Calculated properties

gas-phase ion-pair formation e⁻ + [InH3]2 → InH3⁺ (as loosely held pieces) + InH3⁻ + e⁻ by ωB97M-V//ωB97X-D3(BJ) (remark: not checked against measurements) => thermodynamic threshold (T = 0 K) 10.03 eV
amorphous InGaZnO4 (cooled at 3 K/ps), H atom (neighbours Zn at 1.61 Å (which has 3 O), In at 2.02 Å (4 O); nearest O at 2.59 and 2.65 Å) at an O vacancy holding one H (charge -1; as H on metal; the missing O was bonded to 2 In, 1 Ga and 1 Zn; nearest metals In at 1.3 Å, In at 2.1 Å, Ga at 2.3 Å, Zn at 2.7 Å and Ga at 3.4 Å) by r²SCAN (remark: such values missed their lab check, which had only other elements; a learned potential made the glass; metals trap two of the electrons, and in HSE06 such forms are almost never as stable as charge +1) => C_Q(²H) 0.062 MHz, asymmetry ηQ of the quadrupole coupling tensor 0.24
Σ17 (410)[001] symmetric tilt grain boundary in rock-salt HfN by r²SCAN + Landauer transport (remark: this method missed its lab check on pure metals' clean boundaries; may not be converged) => ASR (area-specific resistance) 1.61 fΩ m², average probability of electron reflection 63.8 %, Landauer conductance divided by cross-sectional area 0.3950 ×10¹⁵ S/m²
amorphous oxide of In and Zn in the atomic ratio 1:1, O atom (neighbours Zn at 1.93 Å (which has 4 O), Zn at 1.98 Å (3 O), In at 2.18 Å (5 O), In at 2.44 Å (5 O); 2.83 Å from the defect) at an O vacancy holding two H (charge 0; as two H on metals; the missing O was bonded to 2 In and 1 Zn; nearest metals Zn at 1.9 Å, In at 2.0 Å, In at 2.1 Å, In at 3.1 Å and In at 3.4 Å) by LAK ΔSCF on r²SCAN geometries (remark: not checked against measurements; a learned potential made the glass; includes a lasting rearrangement of the glass) => O 1s core-level binding energy shift relative to the O average in the defect-free film 0.08 eV
gaseous GaH3, name: gallium trihydride by ωB97M-V without VV10//ωB97X-D3(BJ) (remark: not checked against measurements) => mean static electronic polarisability 4.83 Å3
breaking of the Ta–O bond in the Ta2O5 model compound TaO(OH)2-OTaO(OH)2 by ethanoic acid under aqueous conditions, 3 further explicit waters, etchant at 1 mol/L, a path on which the metal first binds the new group by r²SCAN-D4/SMD//B3LYP-D4 (remark: this method missed its lab check; the change with temperature is unreliable; the metal has fewer neighbors than in many solids, so may react far more easily than its film; the metal may hold too few waters; ωB97M-V's barriers on metals are below measured ones; forms with a further bridge, which can be much lower, were left out) => decadic logarithm of the Eyring–Polanyi rate per bond in s⁻¹ at 80 °C with etchant at 1 mol dm⁻³ 1.9
pseudomorphic Ni on bare MgO(100) by r²SCAN+rVV10 (remark: this method missed its lab check on wetting) => energy cost per film atom of growing monolayer 1 from strain-free bulk metal (negative when wetting is favoured) 2.01 eV, energy cost per atom of growing monolayer 2 from strain-free bulk metal -0.11 eV, energy cost per atom of growing monolayer 3 from strain-free bulk metal 0.19 eV, Δγ for the first monolayer, bulk-metal reference 3.65 J m-2, per-atom atomization energy of the first adsorbed monolayer, to free atoms and the bare substrate 2.84 eV
hydroxylated monoclinic ZrO2(-111), with 4.5 bridging OH per nm², carrying the product of O-H* + RuO4 → O-RuO3(OH)*, reaction RuO3(OH)* + H2 → (RuO3(OH)·H2)* (with its H-H bond parted), 1.33 nm² cell, gas at 10 Pa by transition-state theory on optB88-vdW//r²SCAN+rVV10 (remark: not checked against measurements) => Arrhenius activation energy Ea with the adsorbed state as initial state, T = 250 °C 0.15 eV, log10 of the first-order rate constant for reaction of the adsorbed species, in s⁻¹, at 250 °C 9.8, lg(k_rev/s⁻¹), T = 250 °C -12.9, log10 of the reactive uptake coefficient at 250 °C -3.6
initially bare Cu(111), after adsorbing 6.1 Cl per nm², reaction Cl(g) → Cl(surface), 0.66 nm² cell by RPBE//r²SCAN+rVV10 (remark: r2SCAN+rVV10 missed its lab check) => mean energy of reaction for building up this coverage from zero -2.78 eV
bare wurtzite ZnO(10-10) surface, C atom (in C4H12HfN2; bonded to 3 H and N; C-N 1.47 Å; one of 3 alike) of the adsorbed product of the step Hf(NMe2)3* → Hf(NMe2)2* + NMe2* (earlier: Hf(NMe2)4 dissociates at its bond to NMe2), coverage 0.75 per nm² by r²SCAN ΔSCF on r²SCAN+rVV10 geometries (remark: not checked against measurements; the product may have lower forms) => C 1s CLS vs. the C site with one N and 3 H as bonded neighbours in gas-phase TDMAHf -0.33 eV, initial-state component of the C 1s XPS chemical shift with respect to C bonded to 3 H and N in gaseous tetrakis(dimethylamido)hafnium 0.76 eV, final-state contribution to the C 1s binding energy shift relative to C bonded to 3 H and N in gas-phase Hf(NMe2)4 -1.09 eV
aqueous conversion of [BiF(H2O)7]²⁺ (dodecahedral, singlet) to [BiF(H2O)5]²⁺ (pentagonal pyramidal, singlet), balanced by liquid water by ωB97M-V/SMD//B3LYP-D4 with no outer waters (remark: not checked against measurements) => ΔG°(25 °C) 7.2 kJ/mol
third transition state in the aqueous cleavage of the B-N bond of B(OH)2-NHSiH3 (a cluster model of SiBN) by F⁻, 3 further explicit waters, etchant at 1 mol/L, associative path; at this point: H transfer by B3LYP-D4/C-PCM => B-N bond distance (bond to the leaving group) 1.676 Å, unsigned wavenumber of the imaginary mode 868 1/cm
the reaction RuH2(PF3)4* → RuH2(PF3)3* + PF3* on Ru(0001) precovered with 5.7 CO per nm², 1.59 nm² cell by harmonic transition-state theory on r²SCAN+rVV10//rev-vdW-DF2 (remark: the same calculation in rev-vdW-DF2 missed its lab check on clean surfaces' barriers; further bonds break past the saddle) => log10 of the site-normalized backward rate constant in s⁻¹ at unit coverages, 300 °C -3.7, log10 of the reactive uptake coefficient at 300 °C, excluding site blocking by the layer 0.0
HNEt2 adsorbed on α-cristobalite SiO2(101) with 2.4 OSiMe3 and 2.4 OH per nm², coverage 0.61 per nm², intact by r²SCAN+rVV10 (remark: not checked against measurements; distant slab atoms move, so it may depend on the cell's size; one of several forms of this termination) => E_slab+ads − E_slab − E_ads,free -0.83 eV
isolated neutral Nb–W diatomic system, lowest electronic state found, spin-unrestricted by scalar-relativistic r²SCAN => expectation value of the S² operator with the atoms 1.4 Å apart 0.75, expectation value of the S² operator with the atoms 1.5 Å apart 0.75, expectation value of the S² operator with the atoms 1.6 Å apart 0.76, expectation value of the S² operator with the atoms 1.8 Å apart 0.77, expectation value of the S² operator with the atoms 2 Å apart 1.41
an isolated pair of neutral P and Tl atoms, lowest electronic state found, classical scattering by the repulsive part of the potential, by centre-of-mass energy by scalar-relativistic PBE0 (remark: not checked against measurements) => momentum-transfer cross section at 100 eV 4.22 Å², momentum-transfer cross section at 300 eV 2.63 Å², momentum-transfer cross section at 1000 eV 1.42 Å², momentum-transfer cross section at 3000 eV 0.716 Å²
silicon-rich hydrogenated amorphous silicon nitride (SiN:H) with 13% H (modelled as Si52N56H16), reaction Si-N + H2O → Si-OH + H-N of one molecule with one Si-N bond, at one 1.71 Å bond picked as typical, with the attacked Si bonded to 4 N, and the leaving N to 3 Si at angles of 105° and 117° to the bond by rev-vdW-DF2 on r²SCAN+rVV10 geometries (remark: the same calculation in r2SCAN+rVV10 missed its lab check on reaction energies; the glass is a bond-switching model; other bonds change too; the attacked bond doesn't fully break) => reaction energy ΔE referenced to the isolated molecule and the bare glass, negative if favorable 0.29 eV
wurtzite GaN (P63mc), Mo on Ga's site, charge +3 by HSE06 (remark: from a small supercell, whose images affect the defect strongly) => on-site IFC of Mo (softest axis) 41.3 eV/Å², middle eigenvalue of the on-site force-constant matrix of Mo 44.8 eV/Å², on-site force constant of Mo along the stiffest direction 44.8 eV/Å²
amorphous SiO_x network with stoichiometry x = 1.75 (represented by Si40O70), reaction Si-Si + HF → Si-F + H-Si of one molecule with one Si-Si bond, at one 2.32 Å bond picked as typical, with the attacked Si bonded to 3 O and 1 Si, and the leaving Si to 3 O and 1 Si at angles of 104°, 114° and 115° to the bond by r²SCAN+rVV10 (remark: barely checked against measurements; the glass is a bond-switching model; other bonds change too; probably about 0.2 eV too low, to judge by coupled cluster on molecules) => ETS (vs. free gas + empty glass) 1.22 eV, energy barrier relative to the most stable pre-reaction complex at the bond 1.75 eV
bare RuAl(110) surface, Si atom (bonded to 2 N and 2 C) of intact adsorbed SiMe2(NMe2)2, coverage 1.00 per nm² by r²SCAN ΔSCF on r²SCAN+rVV10 geometries (remark: its lab check passed, but had no case like this; the hole is probably overscreened in this small cell) => binding energy Eb of the silicon 2p3/2 level with respect to the Fermi energy after calibration to one experimental line 101.88 eV
a-Al2O3, one He atom by r²SCAN+rVV10 (remark: not checked against measurements; a learned potential made the glass) => solution energy E_sol at the lowest-energy site (gas-phase reference, negative = bound, median over 5 simulation cells) 0.11 eV, ΔE_sol with ZPE (most stable site, relative to the free gas, < 0 if bound, median of 5 cells) 0.16 eV
splitting of chemisorbed Al(C2H5)Br2 into adsorbed Al(C2H5)Br and a bromine adatom on Al-terminated Al3Ta(110) by harmonic transition-state theory on RPBE//rev-vdW-DF2 (remark: no saddle was found on the path) => 200 °C forward rate constant, log10(k/s⁻¹) 10.3, 300 °C forward rate constant, log10(k/s⁻¹) 11.0, 400 °C forward rate constant, log10(k/s⁻¹) 11.4, log10 of the reactive sticking probability at 300 °C 0.0
neutral complex [Ta(C2H4NO2)(OH)4] in water, distorted octahedral, singlet, ligand bound by 1 O on N and 1 carbonyl O, protonated at amide N; ligand, in any protonation state: acetohydroxamate by B3LYP-D4/C-PCM with no outer waters => highest harmonic vibrational frequency 3832 1/cm
the second transition state in the aqueous cleavage of the Si-O bond of Si(OSiH3)2(CH3)-OSiH3 (a cluster model of a low-k organosilicate) by H2F3⁻, 3 further explicit waters, etchant at 1 mol/L, associative path; at this point: Si-O breaks and 2 H transfers by B3LYP-D4/C-PCM => Si-O bond distance (bond to the leaving group) 1.907 Å, unsigned wavenumber of the imaginary mode 543 1/cm
Si (Fd-3m), cleavage fracture along a (111) sheet of H_i defects, 1.95 H per nm² or 1 per 4 primitive cells of the plane, neutral cell, cut between atomic planes 2.36 Å apart by r²SCAN (remark: may be of another magnetic state; on a k-mesh that may miss the band edges) => computed band gap at a rigid opening of 2.2 Å 0.31 eV
TiF4 adsorbed on bare Ir(111), coverage 0.98 per nm², intact by rev-vdW-DF2 (remark: the same calculation in r2SCAN+rVV10 missed its lab check) => E_slab+ads − E_slab − E_ads,free -0.09 eV
amorphous SiOCN with 11 at.% H (Si40O40N18C10H14 model), reaction Si-O + NH3 → Si-NH2 + H-O of one molecule with one Si-O bond, at one 1.62 Å bond picked as typical, with the attacked Si bonded to 3 O and 1 N, and the leaving O to 2 Si at an angle of 120° to the bond, at the transition state by r²SCAN+rVV10 (remark: the glass is a bond-switching model; the attacked bond doesn't fully break) => QTAIM charge of the attacked Si center 3.20 e, Bader charge q(O) of the leaving atom -1.56 e, QTAIM charge of the molecule's N atom -1.61 e, Bader charge of the transferred hydrogen 0.66 e
O vacancy in the interfacial region between Al2O3 and the Ga-terminated GaAs(001) substrate, 0.1 Å into the amorphous Al2O3 from interface 1, the upper cation-terminated (001) face of GaAs against Al2O3, total charge 0, reaction: the O vacancy + H2 → 2 H on its cations by HISS (remark: one path at one site in one model; not checked against measurements) => EIS − E(site⁰) − E(H2, gas) 0.50 eV, ETS relative to neutral site + H2(g) 0.72 eV, EFS − E(site⁰) − E(H2, gas) -0.85 eV
amorphous In2O3, O atom (bonded to 4 In; 3.00 Å from the defect) at interstitial H (charge -1; as a hydroxyl; nearest metals In at 2.6 Å, In at 2.7 Å, In at 3.0 Å, In at 3.2 Å and In at 3.2 Å) by HSE06 on r²SCAN geometries (remark: such values missed their lab check; a learned potential made the glass; it may ionize in a larger cell; metals trap two of the electrons, and in HSE06 such forms are almost never as stable as charge +1; includes a lasting rearrangement of the glass) => ¹⁷O C_Q 2.90 MHz
the gas-phase dissociative ionization e⁻ + GaF2(NH2) → GaF(NH2) + F⁺ + 2 e⁻ by PBE0-D3(BJ)//ωB97X-D3(BJ) (remark: not checked against measurements) => thermodynamic threshold (T = 0 K) 22.67 eV
amorphous Ga2O3, O atom (bonded to 3 Ga; 3.67 Å from the defect) at an O vacancy (charge +2; the missing O was bonded to 3 Ga; nearest metals Ga at 2.0 Å, Ga at 2.1 Å, Ga at 2.7 Å, Ga at 3.0 Å and Ga at 3.0 Å) by r²SCAN (remark: not checked against measurements; a learned potential made the glass; without the cell's charged background, about 0.2 eV higher per unit of positive charge; with the core hole its sign may differ) => initial-state oxygen 1s core-electron binding energy minus its mean value in the film without defects 0.01 eV, initial-state O 1s core-level binding energy shift relative to the same atom in the defect-free structure -0.06 eV
an isolated pair of neutral N and Mg atoms, lowest electronic state found by scalar-relativistic r²SCAN => relative energy E_rel of the second-lowest vs. the lowest electronic configuration found at 1.4 Å 0.38 eV, relative energy E_rel of the second-lowest vs. the lowest electronic configuration found at 1.5 Å 0.56 eV, relative energy E_rel of the second-lowest vs. the lowest electronic configuration found at 1.6 Å 0.57 eV, relative energy E_rel of the second-lowest vs. the lowest electronic configuration found at 2 Å 0.85 eV